{"formula": "bare Ru(0001)", "case": "reaction [C6H6N]* + Ru(PhEt)(Et-chd) → [C6H6N]Ru(PhEt)* + Et-chd (Ru(PhEt)(Et-chd) = (1-ethyl-1,4-cyclohexadiene)(ethylbenzene)ruthenium) at a full inhibitor layer of aniline (bound by aniline → C6H6N* + ½ H2; 1.9 per nm²), less one molecule per cell,, 1.57 nm² cell, gas at 10 Pa", "xc": "transition-state theory on rev-vdW-DF2//r2SCAN+rVV10", "remark": "not checked against measurements; from a constrained structure, not a true saddle; with estimated vibrations", "log10 of the surface reaction rate constant relative to the adsorbed state, k in s⁻¹, T = 250 °C": -18.7}
{"formula": "a-Al2O3 with a surface OH coverage of 7.2 per nm²", "case": "reaction RuCp2 → Ru(C5H5)* + C5H5* (RuCp2 = bis(cyclopentadienyl)ruthenium), 10 Pa gas pressure, 1.11 nm² cell", "xc": "transition-state theory on optB88-vdW//r2SCAN+rVV10", "remark": "r2SCAN+rVV10 missed its lab check on sticking probabilities; a higher saddle may lie on the way; one patch of a glass that a learned potential made; the saddle covers only part of the step; the saddle may be that of another motion; the slab has a lower form; with estimated vibrations", "log10 of the surface reaction rate constant relative to the adsorbed state, k in s⁻¹, T = 250 °C": -19.2}
{"formula": "pristine Mo(110)", "case": "reaction Hf(NMe2)4 → Hf(NMe2)3* + NMe2* (Hf(NMe2)4 = tetrakis(dimethylamido)hafnium) at a full inhibitor layer of acetylacetone (enol) (bound by Hacac → C5H7O2* + ½ H2; 3.3 per nm²), less one molecule per cell,, 10 Pa gas pressure, 1.54 nm² cell", "xc": "transition-state theory on optB88-vdW//r2SCAN+rVV10", "remark": "not checked against measurements; an unconfirmed saddle; with estimated vibrations", "log10 of the surface reaction rate constant relative to the adsorbed state, k in s⁻¹, T = 250 °C": -3.6}
{"formula": "amorphous SiO2 with 4.1 OH per nm²", "case": "reaction O-H* + Mo(NtBu)2(NMe2)2 → O-Mo(NtBu)2(NMe2)* + HNMe2 (Mo(NtBu)2(NMe2)2 = bis(tert-butylimido)bis(dimethylamido)molybdenum) at a full inhibitor layer of butylphosphonic acid (bound by BuPO3H2 + OH* → PC4H10O3* + H2O; 3.4 per nm²), 1.45 nm² cell, gas at 10 Pa", "xc": "transition-state theory on optB88-vdW//r2SCAN+rVV10", "remark": "not checked against measurements; from a constrained structure, not a true saddle; one patch of a glass that a learned potential made; the slab has a lower form; with estimated vibrations", "log10 of the surface reaction rate constant relative to the adsorbed state, k in s⁻¹, T = 250 °C": -40.7}
{"formula": "OH-terminated wz-CoO(0001), 5.7 bridge-bonded OH per nm², a model for cobalt's native oxide", "case": "reaction MoO2Cl2 → MoO2Cl* + Cl* at a full inhibitor layer of acetic acid (bound by AcOH + OH* → C2H3O2* + H2O; 5.7 per nm²), 10 Pa gas pressure, 1.40 nm² cell", "xc": "transition-state theory on rev-vdW-DF2//r2SCAN+rVV10", "remark": "not checked against measurements; from a constrained structure, not a true saddle; its electronic state is in doubt; this method nearly closes the oxide's gap; with estimated vibrations", "log10 of the surface reaction rate constant relative to the adsorbed state, k in s⁻¹, T = 400 °C": 0.2}
{"formula": "non-crystalline Si3N4 with 4.3 surface NH2 and 4.3 surface NH per square nanometer", "case": "reaction N-H* + Hf(MeCp)2Me2 → N-Hf(MeCp)Me2* + MeCpH (Hf(MeCp)2Me2 = dimethylbis(methylcyclopentadienyl)hafnium), 10 Pa gas pressure, 2.33 nm² cell", "xc": "transition-state theory on HSE06-D3(BJ)//r2SCAN+rVV10", "remark": "r2SCAN+rVV10 missed its lab check on sticking probabilities; its edge-sharing tetrahedra may be unusually reactive; one patch of a glass that a learned potential made; the slab has a lower form; with estimated vibrations", "log10 of the surface reaction rate constant relative to the adsorbed state, k in s⁻¹, T = 250 °C": -6.5}
{"formula": "pristine W(110)", "case": "reaction TaCl5 → TaCl5* (between the inhibitors) at a full inhibitor layer of (dimethylamino)trimethylsilane (bound by SiMe3(NMe2) → SiC5H14N* + ½ H2; 2.0 per nm²), 10 Pa gas pressure, 1.48 nm² cell", "xc": "transition-state theory on optB88-vdW//r2SCAN+rVV10", "remark": "not checked against measurements; from a constrained structure, not a true saddle; the inhibitors move aside, over an unknown barrier; the top may be a constrained point on the way into the layer; with estimated vibrations", "log10 of the surface reaction rate constant relative to the adsorbed state, k in s⁻¹, T = 400 °C": 8.4}
{"formula": "a-HfO2 with a surface OH coverage of 6.7 per nm²", "case": "reaction [C4H4N]* + Hf(NMe2)4 → NMe2* + [C4H4N]Hf(NMe2)3 (Hf(NMe2)4 = tetrakis(dimethylamido)hafnium) at a full inhibitor layer of pyrrole (bound by pyrrole + OH* → C4H4N* + H2O; 3.3 per nm²), less one molecule per cell,, 10 Pa gas pressure, 1.19 nm² cell", "xc": "transition-state theory on rev-vdW-DF2//r2SCAN+rVV10", "remark": "not checked against measurements; from a constrained structure, not a true saddle; one patch of a glass that a learned potential made; the products lie above the transition state; with estimated vibrations", "log10 of the surface reaction rate constant relative to the adsorbed state, k in s⁻¹, T = 250 °C": 0.2}
{"formula": "model Ru native oxide: disordered RuO2 overlayer on Ru(0001), 3.8 OH per nm²", "case": "reaction O-[C3H9Si]* + Ru(EtCp)2 → O-Ru(EtCp)* + [C3H9Si]EtCp (Ru(EtCp)2 = bis(ethylcyclopentadienyl)ruthenium) at a full inhibitor layer of (dimethylamino)trimethylsilane (bound by SiMe3(NMe2) + H* → SiC3H9* + C2H7N; 2.5 per nm²), 10 Pa gas pressure, 1.57 nm² cell", "xc": "transition-state theory on rev-vdW-DF2//r2SCAN+rVV10", "remark": "not checked against measurements; from a constrained structure, not a true saddle; its electronic state is in doubt; one patch of a glass that a learned potential made; with estimated vibrations", "log10 of the surface reaction rate constant relative to the adsorbed state, k in s⁻¹, T = 250 °C": -29.9}
{"formula": "a-TiO2 with a surface OH coverage of 4.1 per nm²", "case": "reaction [C6H6N]* + Ru(tmm)(CO)3 → [C6H6N]Ru(tmm)(CO)2* + CO (Ru(tmm)(CO)3 = tricarbonyl(trimethylenemethane)ruthenium) at a full inhibitor layer of aniline (bound by aniline + OH* → C6H6N* + H2O; 2.7 per nm²), 10 Pa gas pressure, 1.46 nm² cell", "xc": "transition-state theory on rev-vdW-DF2//r2SCAN+rVV10", "remark": "not checked against measurements; an unconfirmed saddle; one patch of a glass that a learned potential made; with estimated vibrations", "log10 of the surface reaction rate constant relative to the adsorbed state, k in s⁻¹, T = 250 °C": -5.8}
{"formula": "a-InGaZnO4 with a surface OH coverage of 6.9 per nm²", "case": "reaction SiMe3(NMe2) → SiMe3* + NMe2* (SiMe3(NMe2) = (dimethylamino)trimethylsilane), 10 Pa gas pressure, 1.16 nm² cell", "xc": "transition-state theory on optB88-vdW//r2SCAN+rVV10", "remark": "r2SCAN+rVV10 missed its lab check on sticking probabilities; a lower path may exist; one patch of a glass that a learned potential made; the slab has a lower form; with estimated vibrations", "log10 of the surface reaction rate constant relative to the adsorbed state, k in s⁻¹, T = 250 °C": 2.7}
{"formula": "a-Ta2O5 with a surface OH coverage of 4.7 per nm²", "case": "reaction Hf(NO3)4 → Hf(NO3)3* + NO3* (with one of the surface's OH pulled off it and onto the Hf), 10 Pa gas pressure, 1.27 nm² cell", "xc": "transition-state theory on ωB97M-V//r2SCAN+rVV10", "remark": "r2SCAN+rVV10 missed its lab check on sticking probabilities; one patch of a glass that a learned potential made; the slab has a lower form; with estimated vibrations", "log10 of the surface reaction rate constant relative to the adsorbed state, k in s⁻¹, T = 250 °C": -0.8}
{"formula": "amorphous MoO3 with 4.1 OH per nm² (a model of molybdenum's native oxide)", "case": "reaction butanal → C4H7O* + H* (by C-H scission), 1.46 nm² cell, gas at 10 Pa", "xc": "transition-state theory on optB88-vdW//r2SCAN+rVV10", "remark": "r2SCAN+rVV10 missed its lab check on sticking probabilities; from a constrained structure, not a true saddle; its electronic state is in doubt; one patch of a glass that a learned potential made; with estimated vibrations", "log10 of the surface reaction rate constant relative to the adsorbed state, k in s⁻¹, T = 250 °C": -10.3}
{"formula": "Si(100)-(2×1), with one H on each dimer atom", "case": "reaction [C4H9O3P]H* + Ru(EtCp)2 → [C4H9O3P]Ru(EtCp)* + EtCpH (Ru(EtCp)2 = bis(ethylcyclopentadienyl)ruthenium) at a full inhibitor layer of butylphosphonic acid (bound by BuPO3H2 + H* → PC4H10O3* + H2; 5.1 per nm²), 1.18 nm² cell, gas at 10 Pa", "xc": "transition-state theory on HSE06-D3(BJ)//r2SCAN+rVV10", "remark": "not checked against measurements; from a constrained structure, not a true saddle; with estimated vibrations", "log10 of the surface reaction rate constant relative to the adsorbed state, k in s⁻¹, T = 250 °C": -58.3}
{"formula": "bare Cu(111)", "case": "reaction HfCp(NMe2)3 → Hf(C5H5)(NMe2)2* + NMe2* (HfCp(NMe2)3 = (cyclopentadienyl)tris(dimethylamido)hafnium) at a full inhibitor layer of ethanol (bound by EtOH → C2H5O* + ½ H2; 4.7 per nm²), less one molecule per cell,, 1.48 nm² cell, gas at 10 Pa", "xc": "transition-state theory on rev-vdW-DF2//r2SCAN+rVV10", "remark": "not checked against measurements; an unconfirmed saddle; includes a rearrangement of the surface; the inhibitors move aside, over an unknown barrier; with estimated vibrations", "log10 of the surface reaction rate constant relative to the adsorbed state, k in s⁻¹, T = 250 °C": 5.7}
{"formula": "amorphous WO3 with 4.1 OH per nm² (a model of tungsten's native oxide)", "case": "reaction MoCl5 → MoCl4* + Cl* at a full inhibitor layer of butylphosphonic acid (bound by BuPO3H2 + OH* → PC4H10O3* + H2O; 1.4 per nm²), 1.46 nm² cell, gas at 10 Pa", "xc": "transition-state theory on optB88-vdW//r2SCAN+rVV10", "remark": "not checked against measurements; from a constrained structure, not a true saddle; one patch of a glass that a learned potential made; with estimated vibrations", "log10 of the surface reaction rate constant relative to the adsorbed state, k in s⁻¹, T = 400 °C": 10.4}
{"formula": "Si0.5Ge0.5(100), with OH on each dimer's Si and H on its Ge, on alternate sides of the row", "case": "reaction Ge-H* + SiMe3(NMe2) → Ge-SiMe3* + HNMe2 (SiMe3(NMe2) = (dimethylamino)trimethylsilane), 10 Pa gas pressure, 1.22 nm² cell", "xc": "transition-state theory on rev-vdW-DF2//r2SCAN+rVV10", "remark": "this method missed its lab check on sticking probabilities; one random arrangement of the alloy; with estimated vibrations", "log10 of the surface reaction rate constant relative to the adsorbed state, k in s⁻¹, T = 250 °C": -0.2}
{"formula": "TiN(100) (clean surface)", "case": "reaction [C5H4N]* + MoO2Cl2 → Cl* + [C5H4N]MoO2Cl* at a full inhibitor layer of pyridine (bound by pyridine → C5H4N* + ½ H2; 4.5 per nm²), less one molecule per cell,, 10 Pa gas pressure, 1.78 nm² cell", "xc": "transition-state theory on optB88-vdW//r2SCAN+rVV10", "remark": "not checked against measurements; from a constrained structure, not a true saddle; the adsorbed precursor is ionized, so this holds only at about one per cell; the top may be a constrained point on the way into the layer; with estimated vibrations", "log10 of the surface reaction rate constant relative to the adsorbed state, k in s⁻¹, T = 400 °C": 5.1}
{"formula": "hydroxylated (-111) surface of monoclinic ZrO2, with 4.5 bridging OH groups per nm²", "case": "reaction [C5H7O2]* + MoO2Cl2 → Cl* + [C5H7O2]MoO2Cl* at a full inhibitor layer of acetylacetone (enol) (bound by Hacac + OH* → C5H7O2* + H2O; 3.0 per nm²), 10 Pa gas pressure, 1.33 nm² cell", "xc": "transition-state theory on ωB97M-V//r2SCAN+rVV10", "remark": "not checked against measurements; an unconfirmed saddle; with estimated vibrations", "log10 of the surface reaction rate constant relative to the adsorbed state, k in s⁻¹, T = 400 °C": 4.5}